DFT results

Si, (O_i + Pt_Si) complex, in its lowest form at each charge
functional: hybrid DFT (HSE06)
remark: a charge isn't stable at this strain
formation energy relative to the unstrained crystal at -2% biaxial strain in the (001) plane, most stable orientation, defect charge +1, Fermi energy at the valence band edge: 103 meV
formation energy relative to the unstrained crystal at +2% biaxial strain in the (001) plane, most stable orientation, defect charge +1, Fermi energy at the valence band edge: -83 meV
change in defect formation energy at -1% strain under uniaxial stress along [110] for charge state +1, most favorable orientation, Fermi level at the VBM: 25 meV

Se1 Zn1, (Vac_Zn + Vac_Se) complex, in its lowest form at each charge
functional: hybrid DFT (HSE06)
remark: it may have changed its form; not checked against measurements
formation energy relative to the unstrained crystal at -2% biaxial strain in the (001) plane, most stable orientation, defect charge +1, Fermi energy at the valence band edge: 0 meV